First-principles data

Na2MnTeO6 in P21/c by r2SCAN -> mass per unit volume 5.21 g/cc, signed distance to the hull of all other phases (positive above) 124 meV per atom, cohesive energy 4.10 eV/atom
PbVF6 in Fm-3m by r2SCAN+U -> mass per unit volume 3.90 g/cc, signed distance to the hull of all other phases (positive above) 20 meV per atom
Na3CaBiO5 in P-1 by r2SCAN -> first-step weight loss due to O2 release 2.0 %
CsYZnTe3 in Cmcm by r2SCAN -> shear modulus 12 GPa, Young modulus 31 GPa